Calculated properties

- DyTi2Ga4 [I4/mmm]: BEEF-vdW (remark: doubtful: it includes the strain energy of another functional's geometry) enthalpy of formation -0.47 eV per atom
- ordered ZrIn0.5Al0.5 [Pmmm]: SG4 lowest q = 0 optical phonon frequency ν_opt (minus sign if imaginary) 102.5 cm⁻¹
- Si [P21/m], neutral Si vacancy (site 3 of 9), 36-atom cell, from the pure elements: r²SCAN+rVV10 (remark: doubtful: the cell, or its vacuum, may be too small for this result) energy of formation 3.15 eV
- RbF2 [I4/mmm], Rb-site Cs, 1/8 substitution: HISS electronic DOS in a window of about ±0.4 eV centered on the Fermi energy 0.682 states/eV per atom
- MnFe2Co8Ni [Cmm2], (010) slab, slab thickness = 5.2 Å: DFT-HSE06 (remark: doubtful: it includes the strain energy of another functional's geometry) γ_surf 1.47 J m⁻²
- GeSi13 [Cm], Si-site Ga (site 7 of 7), 1/65 substitution: r²SCAN+rVV10 computed widest band gap in the vicinity of the Fermi level 0.485 eV, computed electronic gap between occupied and empty levels 0.000 eV
- Ba2Sr4Bi3O2 [I4/mmm]: DFT-r2SCAN unit-cell parameter a 5.114 Å, c lattice constant 27.73 Å, density 5.881 g/cm³, mean nearest-neighbor separation 2.835 Å, shortest interatomic contact 2.560 Å
- YPd2Al [P63/mmc], Al-site Cd, 1/8 substitution: DFT-r2SCAN electronic DOS in a window of about ±0.4 eV centered on the Fermi energy 0.515 states/eV per atom